HSE06-D3(BJ)//r2SCAN+rVV10 predicts that the etch step (*O)3SiF + ClF3(g) → (*O)2SiF2 + *OClF2 (ClF3 breaking the Si-O back bond) on amorphous SiO2 with 4.1 F per nm² (at the Si that starts bonded to F at 1.56, O at 1.61, O at 1.62 and O at 1.64 Å, whose 1.64 Å bond breaks, 1.45 nm² cell) (remark: not checked against measurements; one patch of a glass that a learned potential made; one site of one small amorphous model; the surface is metastable, as it has a lower form) has an adsorption energy before reaction (negative if bound) of -0.38 eV, a reaction energy (from the separated reactants to the product) of -1.20 eV and a reaction energy (from the separated reactants to the product, at the best site found) of -1.87 eV.